Relaxed structures from a DFT study of these cases:
- Sn on Ga's site with added H near the interface of amorphous Al2O3 on β-Ga2O3(-201)
- Sn on Ga's site near the interface of amorphous Al2O3 on β-Ga2O3(-201)

They can include metastable forms and reference structures, such as a clean host or a free molecule. Learned potentials proposed many of the starting structures, and made any amorphous part.

A periodic cell (Al48Ga59HO162Sn, charge +2), relaxed in r2SCAN:
271
Lattice="10.5862 0 0 0.3246 10.5813 0 0 0 25.3893" pbc="T T T"
Al 0.462 9.934 0.017
Ga 5.975 8.676 0.122
Ga 3.684 6.654 0.202
Ga 9.885 2.253 0.334
Ga 7.83 0.138 0.408
Ga 1.693 4.232 0.432
O 3.378 4.856 0.825
O 5.449 6.94 0.79
O 7.603 9.077 1.047
O 0.985 2.674 1.093
O 0.398 5.511 1.072
O 4.768 9.945 1.101
O 9.592 0.467 1.178
O 3.885 1.908 1.231
O 6.212 4.014 1.154
O 8.392 6.129 1.155
O 6.657 1.425 1.263
O 2.617 7.682 1.279
O 10.488 8.486 1.304
O 1.852 10.426 1.306
O 8.824 3.375 1.409
Ga 6.464 5.874 2.003
Ga 4.346 3.754 2.07
Ga 3.217 9.271 2.139
Ga 2.084 1.595 2.215
Ga 1.04 7.175 2.217
Ga 8.696 8.016 2.172
Ga 5.078 0.784 2.395
Ga 7.278 2.886 2.462
Ga 9.394 4.936 2.455
Ga 10.844 10.106 2.612
O 4.948 5.298 3.127
O 2.777 3.197 3.168
O 7.13 7.347 3.156
O 3.323 0.379 3.285
O 5.513 2.514 3.324
O 7.679 4.624 3.342
O 9.9 6.707 3.251
O 2.062 6.032 3.43
O 4.279 8.195 3.42
O 1.492 8.824 3.391
O 0.64 1.061 3.493
O 9.271 9.433 3.464
O 6.45 10.259 3.518
O 8.321 1.766 3.609
O 10.519 3.932 3.58
Ga 3.782 6.493 3.912
Ga 1.665 4.35 4.046
Ga 5.989 8.53 3.979
Ga 7.799 0.092 4.133
Ga 10.015 2.256 4.12
Ga 3.192 0.523 5.123
Ga 9.77 6.881 5.105
Ga 5.389 2.628 5.165
Ga 7.582 4.75 5.173
Ga 1.378 8.959 5.211
O 4.88 0.959 5.739
O 9.264 5.222 5.744
O 7.066 3.087 5.77
O 3.665 6.604 5.844
O 0.847 7.298 5.766
O 3.049 9.45 5.765
O 4.232 3.819 5.925
O 1.5 4.492 5.925
O 6.43 5.947 5.909
O 8.626 8.053 5.943
O 5.861 8.706 5.881
O 7.681 0.254 5.987
O 2.07 1.716 5.955
O 9.872 2.389 5.98
O 10.803 10.157 5.993
Ga 0.504 1.145 6.947
Ga 2.686 3.245 6.943
Ga 4.87 5.357 6.858
Ga 1.912 6.23 6.927
Ga 7.076 7.477 6.891
Ga 4.102 8.351 6.886
Ga 8.109 2.018 6.984
Ga 10.303 4.145 6.953
Ga 9.227 9.595 6.962
Ga 6.252 10.474 6.953
O 5.294 7.094 7.882
O 9.311 0.773 7.985
O 6.554 1.431 8.023
O 0.924 2.908 7.969
O 8.758 3.55 8.016
O 3.12 5.022 7.956
O 0.365 5.657 8.018
O 2.563 7.77 7.99
O 7.441 9.22 7.981
O 4.721 9.861 8.004
O 1.54 0.1 8.217
O 3.721 2.208 8.226
O 5.888 4.346 8.228
O 8.066 6.43 8.233
O 10.245 8.537 8.232
Ga 3.252 0.512 8.732
Ga 1.37 8.985 8.665
Ga 5.416 2.652 8.775
Ga 7.604 4.735 8.779
Ga 9.775 6.847 8.772
Ga 5.334 7.042 9.671
Ga 9.156 0.926 9.819
Ga 0.748 3.057 9.803
Ga 2.971 5.113 9.792
Ga 7.293 9.39 9.823
O 0.264 1.38 10.376
O 2.446 3.472 10.395
O 4.635 5.565 10.448
O 6.854 7.692 10.425
O 8.987 9.83 10.401
O 3.103 0.618 10.625
O 8.017 2.133 10.613
O 10.172 4.234 10.608
O 1.797 6.283 10.645
O 1.289 9.126 10.572
O 5.84 0.012 10.657
O 5.272 2.775 10.661
O 7.452 4.906 10.665
O 9.68 7.012 10.668
O 4.218 8.3 10.706
H 4.889 8.177 11.43
Ga 1.304 0.356 11.584
Ga 6.505 1.569 11.65
Ga 3.499 2.471 11.648
Ga 9.981 8.77 11.647
Ga 8.641 3.649 11.658
Ga 5.694 4.518 11.716
Ga 0.186 5.704 11.675
Ga 7.88 6.624 11.71
Sn 2.388 7.863 11.733
Ga 4.655 10.23 11.77
O 1.965 1.831 12.616
O 10.69 10.289 12.582
O 6.92 3.308 12.742
O 4.114 3.967 12.669
O 6.305 6.076 12.692
O 8.478 8.182 12.664
O 2.9 9.643 12.688
O 7.5 0.445 12.833
O 4.713 1.238 12.763
O 9.697 2.568 12.817
O 1.279 4.683 12.845
O 9.105 5.426 12.769
O 0.651 7.569 12.825
O 5.626 8.87 12.801
O 3.496 6.798 13.022
Ga 9.203 0.893 13.366
Ga 0.789 3.003 13.408
Ga 7.325 9.361 13.434
Ga 2.942 5.092 13.512
Ga 5.199 7.222 13.59
Al 2.783 9.776 14.498
Al 4.658 1.249 14.589
Al 6.879 3.413 14.562
Al 9.121 5.521 14.612
Al 0.545 7.664 14.684
O 4.455 10.17 14.922
O 6.292 1.79 14.999
O 1.279 0.303 15.127
O 8.543 3.897 15.059
O 10.761 5.984 15.113
O 9.068 0.99 15.188
O 0.723 2.959 15.226
O 5.659 4.572 15.223
O 2.159 8.268 15.179
O 2.868 5.069 15.301
O 7.986 6.7 15.314
O 7.227 9.505 15.259
O 3.504 2.347 15.375
O 5.312 7.382 15.389
O 9.958 8.783 15.415
Al 1.825 1.754 16.041
Al 6.438 6.09 15.996
Al 7.288 0.717 16.141
Al 4.056 3.919 16.146
Al 9.622 2.772 16.23
Al 5.553 9.085 16.212
Al 10.467 10.385 16.206
Al 1.342 5.165 16.48
Al 8.444 8.312 16.465
O 5.613 0.173 17.046
O 7.956 2.301 17.04
Al 2.328 8.338 17.024
O 0.093 1.412 17.124
O 10.461 4.197 17.199
O 8.698 10.226 17.244
O 1.47 6.807 17.329
O 3.938 9.089 17.261
O 6.948 5.245 17.432
O 6.74 8.098 17.358
O 1.027 9.507 17.444
O 2.637 4.186 17.456
O 2.586 1.067 17.558
O 5.089 3.527 17.677
O 9.299 7.193 17.711
Al 4.075 0.177 17.941
Al 6.976 3.405 18.123
Al 1.054 0.467 18.312
Al 8.235 5.926 18.407
Al 0.314 7.406 18.712
Al 3.806 4.117 18.752
Al 7.79 0.52 18.863
Al 10.22 4.083 18.94
O 8.47 4.23 19.013
Al 6.623 8.255 19.146
O 6.626 1.899 19.166
O 10.693 5.736 19.561
O 2.106 7.907 19.584
O 4.37 0.444 19.678
O 4.174 5.567 19.665
O 7.486 6.795 19.742
O 4.916 8.339 19.714
O 7.546 9.618 19.725
O 0.484 2.847 19.848
O 9.164 0.677 19.887
O 10.3 8.577 19.926
O 1.179 0.16 19.967
O 3.491 2.927 20.011
Al 3.601 7.176 20.127
Al 5.218 2.062 20.291
Al 1.946 3.052 20.832
Al 4.413 9.71 20.807
Al 10.539 1.26 20.922
Al 1.234 9.095 20.855
Al 9.063 9.586 20.89
O 5.819 3.717 20.958
Al 5.032 5.295 21.343
Al 0.328 5.808 21.315
Al 7.989 6.483 21.419
O 1.665 4.645 21.67
O 9.246 5.227 21.845
O 4.086 6.856 21.807
O 2.914 9.406 21.767
O 8.652 8.021 21.936
O 10.604 10.225 21.928
O 5.406 1.469 21.98
O 1.573 1.806 21.961
O 0.919 7.317 21.989
O 6.406 6.231 22.088
O 5.546 9.309 22.091
O 9.502 2.199 22.235
O 8.148 10.544 22.315
Al 6.166 0.06 22.75
Al 5.614 3.131 22.762
O 4.293 4.397 22.761
Al 5.484 7.634 22.835
Al 8.898 3.723 22.898
Al 9.259 0.641 23.219
Al 2.653 4.747 23.17
O 7.199 3.7 23.487
Al 3.106 9.398 23.559
Al 1.743 1.707 23.684
Al 0.985 7.362 23.727
Al 8.629 8.28 23.685
O 6.921 7.954 24
O 3.061 0.519 24.1
O 2.068 3.394 24.152
O 2.193 6.119 24.215
O 9.874 7.031 24.235
O 4.268 8.146 24.195
O 1.527 8.943 24.261
O 0.239 1.019 24.362
O 5.276 2.416 24.407
O 9.763 4.129 24.413
O 9.41 9.721 24.407
O 6.209 10.493 24.507
O 8.262 1.666 24.674
Al 4.494 0.969 25.134
Al 6.827 2.878 25.136
Al 9.586 5.648 25.287

A periodic cell (Al48Ga59HO162Sn, charge +2), relaxed in r2SCAN:
271
Lattice="10.5862 0 0 0.3246 10.5813 0 0 0 25.3893" pbc="T T T"
Al 0.462 9.934 0.017
Ga 5.976 8.676 0.122
Ga 3.684 6.655 0.2
Ga 9.885 2.254 0.335
Ga 7.831 0.138 0.408
Ga 1.693 4.232 0.432
O 3.378 4.856 0.824
O 5.449 6.94 0.789
O 7.603 9.077 1.047
O 0.985 2.674 1.093
O 0.398 5.512 1.071
O 4.769 9.945 1.101
O 9.593 0.467 1.178
O 3.885 1.906 1.232
O 6.213 4.014 1.154
O 8.39 6.13 1.155
O 6.659 1.423 1.264
O 2.619 7.683 1.28
O 10.49 8.487 1.303
O 1.853 10.428 1.307
O 8.825 3.377 1.409
Ga 6.465 5.876 2.003
Ga 4.348 3.754 2.068
Ga 3.219 9.272 2.142
Ga 2.086 1.596 2.216
Ga 1.041 7.177 2.216
Ga 8.697 8.016 2.171
Ga 5.081 0.781 2.395
Ga 7.281 2.888 2.462
Ga 9.392 4.938 2.455
Ga 10.848 10.109 2.612
O 4.951 5.299 3.126
O 2.777 3.199 3.166
O 9.9 6.708 3.248
O 7.133 7.347 3.159
O 3.326 0.378 3.289
O 5.519 2.512 3.319
O 7.68 4.627 3.349
O 2.066 6.037 3.429
O 4.286 8.197 3.421
O 1.497 8.828 3.391
O 0.641 1.064 3.495
O 9.276 9.433 3.463
O 6.453 10.257 3.521
O 8.325 1.769 3.61
O 10.519 3.934 3.579
Ga 3.787 6.496 3.911
Ga 1.665 4.354 4.037
Ga 5.995 8.528 3.989
Ga 7.804 0.093 4.13
Ga 10.018 2.259 4.125
Ga 3.202 0.507 5.129
Ga 9.758 6.886 5.101
Ga 5.403 2.626 5.158
Ga 7.587 4.758 5.181
Ga 1.385 8.96 5.211
O 4.888 0.961 5.736
O 9.272 5.223 5.749
O 7.076 3.092 5.772
O 3.675 6.608 5.843
O 0.841 7.298 5.753
O 3.055 9.438 5.778
O 4.246 3.82 5.901
O 1.504 4.488 5.917
O 6.44 5.956 5.932
O 8.615 8.05 5.942
O 5.863 8.704 5.891
O 7.694 0.259 5.982
O 2.072 1.698 5.959
O 9.883 2.397 5.989
O 10.81 10.158 5.995
Ga 2.701 3.229 6.905
Ga 4.885 5.365 6.855
Ga 1.907 6.233 6.901
Ga 7.067 7.486 6.932
Ga 4.112 8.341 6.912
Ga 9.23 9.59 6.95
Ga 6.26 10.47 6.943
Ga 0.507 1.143 6.963
Ga 8.123 2.026 6.986
Ga 10.306 4.146 6.965
O 3.148 5.004 7.885
O 9.33 0.785 7.986
O 6.577 1.419 8.012
O 0.937 2.921 7.986
O 8.752 3.567 8.032
O 0.386 5.655 8.026
O 5.286 7.114 7.952
O 2.544 7.745 7.989
O 7.459 9.228 7.969
O 4.726 9.877 7.997
O 1.539 0.093 8.233
O 3.728 2.212 8.226
O 5.875 4.327 8.228
O 8.077 6.43 8.235
O 10.244 8.53 8.22
Ga 3.252 0.512 8.746
Ga 1.369 8.976 8.664
Ga 5.439 2.619 8.767
Ga 7.577 4.754 8.789
Ga 9.782 6.839 8.763
Ga 3.213 4.98 9.672
Ga 9.193 0.955 9.82
Ga 0.777 3.104 9.824
Ga 5.218 7.272 9.788
Ga 7.34 9.412 9.807
O 0.297 1.414 10.397
O 2.499 3.481 10.406
O 4.711 5.627 10.45
O 6.871 7.735 10.416
O 9.026 9.855 10.384
O 5.87 0.034 10.598
O 3.111 0.633 10.633
O 8.028 2.134 10.617
O 5.293 2.794 10.649
O 4.062 8.463 10.621
O 1.23 9.055 10.571
O 10.209 4.266 10.683
O 7.481 4.918 10.679
O 1.969 6.115 10.715
O 9.702 7.012 10.663
H 2.051 5.418 11.423
Ga 1.34 0.387 11.618
Ga 10.016 8.797 11.614
Ga 4.699 10.054 11.641
Ga 6.497 1.549 11.655
Ga 3.554 2.418 11.658
Ga 8.637 3.635 11.655
Ga 5.726 4.536 11.718
Ga 7.836 6.673 11.702
Sn 2.458 7.912 11.723
Ga 10.616 5.768 11.825
O 1.99 1.87 12.632
O 10.716 10.303 12.582
O 4.735 1.183 12.716
O 6.929 3.309 12.745
O 4.137 3.972 12.656
O 6.318 6.087 12.707
O 8.524 8.198 12.653
O 2.867 9.671 12.708
O 7.545 0.462 12.825
O 9.725 2.604 12.835
O 1.354 4.742 12.806
O 9.05 5.445 12.83
O 0.682 7.515 12.799
O 5.694 8.931 12.833
O 3.515 6.81 13.022
Ga 9.239 0.919 13.369
Ga 0.824 3.051 13.405
Ga 7.379 9.385 13.444
Ga 5.222 7.299 13.525
Ga 3.032 5.104 13.572
Al 4.661 1.232 14.54
Al 2.781 9.781 14.507
Al 6.873 3.404 14.564
Al 9.1 5.519 14.668
Al 0.551 7.653 14.68
O 4.449 10.172 14.938
O 6.289 1.776 14.991
O 1.275 0.312 15.129
O 8.532 3.889 15.082
O 10.761 5.97 15.104
O 9.082 1.003 15.191
O 0.745 2.991 15.225
O 5.649 4.56 15.224
O 2.156 8.266 15.178
O 2.885 5.072 15.34
O 7.978 6.71 15.335
O 7.25 9.512 15.27
O 3.515 2.341 15.352
O 5.313 7.396 15.35
O 9.965 8.777 15.407
Al 1.836 1.762 16.035
Al 6.413 6.101 15.985
Al 7.281 0.706 16.144
Al 9.616 2.76 16.235
Al 4.066 3.894 16.16
Al 5.549 9.082 16.199
Al 10.475 10.384 16.202
Al 1.336 5.146 16.493
Al 8.441 8.32 16.468
Al 2.326 8.33 17.027
O 5.623 0.161 17.057
O 0.102 1.42 17.122
O 7.949 2.287 17.05
O 10.446 4.195 17.202
O 8.71 10.222 17.244
O 1.463 6.797 17.328
O 3.937 9.081 17.262
O 6.929 5.246 17.421
O 6.729 8.093 17.354
O 1.031 9.509 17.44
O 2.622 4.151 17.464
O 2.595 1.065 17.551
O 5.081 3.518 17.688
O 9.293 7.19 17.71
Al 4.079 0.169 17.938
Al 6.968 3.402 18.126
Al 1.063 0.468 18.305
Al 8.213 5.93 18.396
Al 0.307 7.401 18.713
Al 3.793 4.107 18.76
Al 7.785 0.522 18.859
Al 10.206 4.086 18.945
O 8.455 4.237 19.009
Al 6.613 8.258 19.141
O 6.621 1.899 19.172
O 10.691 5.734 19.563
O 2.1 7.906 19.579
O 4.365 0.442 19.677
O 4.161 5.563 19.664
O 7.475 6.797 19.738
O 4.909 8.338 19.714
O 7.541 9.618 19.72
O 9.155 0.678 19.889
O 0.471 2.85 19.853
O 10.295 8.577 19.923
O 1.173 0.162 19.962
O 3.482 2.922 20.02
Al 3.594 7.175 20.126
Al 5.212 2.058 20.293
Al 1.935 3.052 20.835
Al 4.408 9.709 20.806
Al 10.531 1.259 20.92
Al 1.228 9.097 20.851
Al 9.057 9.587 20.886
O 5.811 3.716 20.958
Al 5.026 5.294 21.344
Al 0.322 5.807 21.317
Al 7.982 6.482 21.415
O 1.659 4.645 21.673
O 9.24 5.226 21.843
O 4.081 6.854 21.806
O 2.908 9.406 21.765
O 8.647 8.02 21.931
O 10.599 10.224 21.926
O 5.401 1.468 21.983
O 1.565 1.804 21.962
O 0.916 7.317 21.988
O 6.401 6.23 22.086
O 5.539 9.309 22.091
O 9.495 2.198 22.235
O 8.144 10.54 22.317
Al 6.161 0.059 22.751
Al 5.609 3.131 22.763
O 4.289 4.398 22.764
Al 5.48 7.633 22.833
Al 8.893 3.722 22.899
Al 9.256 0.64 23.218
Al 2.649 4.747 23.171
O 7.195 3.699 23.487
Al 3.103 9.397 23.557
Al 1.74 1.706 23.684
Al 0.982 7.363 23.726
Al 8.626 8.28 23.681
O 6.918 7.954 23.997
O 3.058 0.517 24.099
O 2.066 3.392 24.153
O 2.189 6.119 24.216
O 9.87 7.031 24.234
O 4.265 8.143 24.193
O 1.525 8.943 24.26
O 0.237 1.018 24.362
O 5.273 2.415 24.409
O 9.76 4.129 24.412
O 9.408 9.72 24.407
O 6.207 10.491 24.508
O 8.261 1.666 24.674
Al 4.491 0.968 25.134
Al 6.825 2.876 25.136
Al 9.585 5.648 25.286

A periodic cell (Al48Ga59HO162Sn, charge +2), relaxed in r2SCAN:
271
Lattice="10.5862 0 0 0.3246 10.5813 0 0 0 25.3893" pbc="T T T"
Al 0.459 9.936 0.017
Ga 5.971 8.678 0.121
Ga 3.68 6.657 0.202
Ga 9.88 2.259 0.335
Ga 7.825 0.141 0.409
Ga 1.689 4.237 0.43
O 3.374 4.859 0.828
O 5.444 6.944 0.793
O 7.597 9.08 1.049
O 0.98 2.68 1.095
O 0.393 5.516 1.073
O 4.764 9.949 1.101
O 9.587 0.471 1.178
O 3.881 1.911 1.232
O 6.208 4.017 1.156
O 8.385 6.132 1.156
O 6.652 1.427 1.268
O 2.614 7.686 1.281
O 10.484 8.491 1.304
O 1.847 10.431 1.306
O 8.82 3.379 1.415
Ga 6.461 5.879 2.005
Ga 4.342 3.757 2.07
Ga 3.213 9.276 2.141
Ga 2.08 1.6 2.215
Ga 1.036 7.18 2.217
Ga 8.691 8.02 2.172
Ga 5.075 0.787 2.397
Ga 7.273 2.892 2.466
Ga 9.387 4.941 2.459
Ga 10.84 10.113 2.611
O 4.946 5.301 3.132
O 2.774 3.201 3.172
O 9.894 6.713 3.248
O 7.127 7.35 3.163
O 3.319 0.384 3.285
O 5.508 2.52 3.328
O 7.673 4.632 3.352
O 2.06 6.039 3.433
O 4.277 8.199 3.424
O 1.489 8.832 3.39
O 0.634 1.068 3.494
O 9.267 9.439 3.465
O 6.445 10.262 3.523
O 8.315 1.775 3.617
O 10.514 3.939 3.584
Ga 3.781 6.497 3.913
Ga 1.661 4.356 4.045
Ga 5.987 8.533 3.987
Ga 7.795 0.098 4.134
Ga 10.011 2.263 4.125
Ga 3.188 0.528 5.123
Ga 9.752 6.893 5.1
Ga 5.383 2.64 5.168
Ga 7.572 4.767 5.184
Ga 1.371 8.97 5.209
O 4.875 0.969 5.738
O 9.26 5.232 5.747
O 7.056 3.105 5.782
O 3.666 6.61 5.849
O 0.833 7.307 5.751
O 3.044 9.455 5.763
O 4.237 3.831 5.946
O 1.5 4.499 5.925
O 8.609 8.061 5.939
O 5.854 8.707 5.89
O 7.678 0.266 5.988
O 2.063 1.72 5.953
O 9.868 2.403 5.987
O 6.425 5.954 5.953
O 10.796 10.169 5.99
Ga 2.684 3.241 6.936
Ga 4.864 5.375 6.894
Ga 1.902 6.244 6.899
Ga 7.068 7.491 6.923
Ga 4.096 8.355 6.885
Ga 0.5 1.151 6.953
Ga 8.107 2.031 6.988
Ga 10.293 4.154 6.963
Ga 9.223 9.599 6.955
Ga 6.248 10.485 6.952
O 3.118 5.034 7.948
O 5.27 7.12 7.942
O 9.313 0.787 7.988
O 6.551 1.447 8.015
O 0.922 2.917 7.976
O 8.734 3.574 8.021
O 0.377 5.659 8.024
O 2.538 7.773 7.972
O 7.447 9.232 7.973
O 4.721 9.869 8.002
O 1.538 0.103 8.216
O 3.716 2.209 8.229
O 8.074 6.438 8.236
O 10.24 8.537 8.219
O 5.838 4.383 8.3
Ga 3.248 0.51 8.748
Ga 1.361 8.992 8.672
Ga 5.411 2.654 8.774
Ga 7.575 4.762 8.788
Ga 9.782 6.849 8.774
Ga 2.861 5.135 9.738
Ga 5.193 7.381 9.733
Ga 9.174 0.94 9.824
Ga 0.762 3.056 9.816
Ga 7.339 9.397 9.816
O 0.279 1.388 10.393
O 2.465 3.489 10.394
O 6.847 7.717 10.412
O 9.013 9.844 10.399
O 4.532 5.736 10.529
O 5.859 0.016 10.6
O 3.111 0.652 10.63
O 8.028 2.127 10.632
O 10.193 4.243 10.617
O 1.769 6.314 10.635
O 4.028 8.496 10.61
O 1.206 9.152 10.572
O 5.308 2.8 10.662
O 7.45 4.888 10.679
O 9.664 7.01 10.665
H 4.203 6.083 11.405
Ga 1.319 0.374 11.616
Ga 3.534 2.427 11.635
Ga 9.997 8.786 11.645
Ga 6.504 1.516 11.65
Ga 8.678 3.638 11.663
Ga 0.187 5.727 11.697
Ga 7.878 6.639 11.686
Sn 2.387 7.93 11.69
Ga 4.678 10.06 11.657
Ga 5.806 4.426 11.777
O 1.99 1.851 12.63
O 4.145 3.974 12.629
O 10.704 10.295 12.606
O 4.737 1.184 12.711
O 6.308 6.063 12.663
O 8.501 8.178 12.661
O 2.873 9.658 12.706
O 7.533 0.438 12.832
O 9.73 2.574 12.829
O 6.97 3.271 12.783
O 1.306 4.694 12.844
O 9.111 5.423 12.768
O 3.576 6.732 12.842
O 0.673 7.558 12.817
O 5.678 8.912 12.833
Ga 9.223 0.904 13.378
Ga 0.816 3.018 13.421
Ga 7.361 9.364 13.449
Ga 2.97 5.08 13.511
Ga 5.23 7.274 13.525
Al 4.665 1.232 14.533
Al 2.788 9.78 14.502
Al 6.909 3.381 14.603
Al 9.13 5.517 14.609
Al 0.554 7.661 14.674
O 4.457 10.171 14.935
O 6.294 1.76 14.997
O 1.285 0.305 15.137
O 8.57 3.892 15.069
O 0.186 5.98 15.107
O 9.081 0.996 15.198
O 0.751 2.975 15.241
O 5.677 4.55 15.217
O 2.176 8.253 15.163
O 3.523 2.342 15.345
O 2.901 5.087 15.293
O 7.993 6.696 15.304
O 5.315 7.379 15.341
O 7.253 9.498 15.275
O 9.972 8.78 15.414
Al 1.851 1.757 16.039
Al 6.438 6.092 15.975
Al 7.288 0.7 16.15
Al 4.076 3.907 16.133
Al 9.634 2.767 16.24
Al 5.556 9.075 16.198
Al 10.477 10.384 16.209
Al 1.344 5.154 16.472
Al 8.45 8.309 16.459
O 7.949 2.303 17.03
Al 2.336 8.325 17.014
O 5.632 0.148 17.064
O 0.103 1.411 17.132
O 10.463 4.197 17.205
O 1.477 6.795 17.326
O 6.734 8.075 17.345
O 3.945 9.073 17.256
O 8.711 10.223 17.251
O 2.642 4.165 17.431
O 6.946 5.244 17.415
O 1.042 9.5 17.439
O 2.604 1.061 17.553
O 5.091 3.522 17.674
O 9.302 7.19 17.706
Al 4.087 0.162 17.939
Al 6.974 3.403 18.121
Al 1.072 0.46 18.306
Al 8.228 5.926 18.394
Al 3.801 4.109 18.741
Al 0.317 7.403 18.71
Al 7.783 0.511 18.866
Al 10.215 4.086 18.945
O 8.464 4.232 19.008
Al 6.617 8.248 19.135
O 6.624 1.896 19.164
O 10.693 5.736 19.562
O 2.101 7.903 19.585
O 4.369 0.439 19.678
O 4.164 5.56 19.658
O 7.482 6.79 19.734
O 4.912 8.334 19.711
O 7.54 9.608 19.722
O 9.152 0.673 19.896
O 0.476 2.849 19.853
O 10.298 8.576 19.923
O 1.173 0.16 19.964
O 3.484 2.924 20.004
Al 3.597 7.171 20.122
Al 5.214 2.058 20.288
Al 1.941 3.051 20.832
Al 4.41 9.705 20.805
Al 10.532 1.258 20.919
Al 1.229 9.094 20.854
Al 9.059 9.583 20.887
O 5.813 3.713 20.956
Al 5.027 5.292 21.339
Al 0.325 5.808 21.316
Al 7.985 6.48 21.413
O 1.661 4.645 21.67
O 9.243 5.225 21.844
O 4.082 6.852 21.803
O 2.91 9.405 21.765
O 8.648 8.017 21.932
O 10.601 10.223 21.928
O 5.403 1.467 21.98
O 1.569 1.805 21.961
O 0.915 7.317 21.99
O 6.402 6.228 22.083
O 5.541 9.306 22.091
O 9.497 2.198 22.237
O 8.144 10.537 22.319
Al 6.161 0.058 22.75
Al 5.609 3.129 22.761
O 4.289 4.395 22.759
Al 5.481 7.63 22.832
Al 8.893 3.722 22.899
Al 9.256 0.639 23.218
Al 2.65 4.747 23.17
O 7.194 3.7 23.487
Al 3.101 9.398 23.558
Al 1.739 1.707 23.683
Al 0.98 7.363 23.728
Al 8.624 8.281 23.681
O 6.916 7.953 23.999
O 3.056 0.518 24.1
O 2.064 3.394 24.153
O 2.188 6.118 24.216
O 9.868 7.032 24.235
O 4.264 8.143 24.193
O 1.523 8.943 24.262
O 0.235 1.021 24.363
O 5.271 2.416 24.408
O 9.756 4.129 24.416
O 9.405 9.722 24.409
O 6.205 10.493 24.508
O 8.256 1.669 24.677
Al 4.489 0.969 25.135
Al 6.821 2.879 25.137
Al 9.58 5.65 25.288
